Simulation summary

In2Ga2AlP5 (space group R3m) by PET-OMat-S (machine-learned potential) → Voigt–Reuss–Hill shear modulus 38.54 GPa, polycrystalline Young's modulus (Hill) 97.33 GPa, stiffness matrix element C11 123.6 GPa, stiffness matrix element C12 41.88 GPa, stiffness matrix element C13 35.42 GPa, stiffness matrix element C33 143.6 GPa
Pd2Pt4Ge3 (space group Amm2, no. 38) by GGA-PBE → electronic density of states near the Fermi level (within about 0.2 eV) 0.204 states/eV per atom
GaAlN2 (space group Cm, no. 8), V_Ga× (site 2 of 3), 36-site supercell by PBE0@PBE → calculated width of the largest electronic gap close to EF 2.097 eV, calculated E_LUMO − E_HOMO 1.176 eV, net magnetic moment of the simulation cell (spin only) 3 μ_B, maximum site-projected spin moment 0.224 μ_B
Al4B4As5PSb2 (space group P1, no. 1) by GGA-PBEsol → E_form 0.04 eV/atom
PtPdGeSi(010) surface (space group Pmc21, no. 26), thickness t = 18.3 Å by r²SCAN → WF 4.22 eV
Ni2CuAu5 (space group P2/m, no. 10) by PET-OMat-S (machine-learned potential) → transverse elastic wave velocity in the polycrystal 1.380 km s⁻¹, ΘD (elastic) 186.4 K
ZrVB4 (space group Immm, no. 71) by GGA-PBEsol → average nearest-neighbor distance around V (CN = 12) 2.414 Å
IrNiSi2 (space group Pmm2), (110) surface, 6.7 Å film by GGA-PBE → WF 4.82 eV
Al3NPAs (space group Imm2, no. 44), Ge_Al (site 1 of 3), substituted fraction x = 1/15 by LDA → substitution energy E_sub 1.48 eV
SiC4 (space group R3m, no. 160), N_C (site 8 of 8), substituted fraction x = 1/32 by MACE-MPA-0 (machine-learned potential) → substitution energy E_sub -2.02 eV
caesium hexachlorogermanate(111) surface (space group Fm-3m, no. 225), thickness t = 5.9 Å by revPBE → ionization energy 6.50 eV
Sn2S3Se (space group Pm), sheet, 2 layers by HSEsol (remark: doubtful) → electron affinity χ 5.08 eV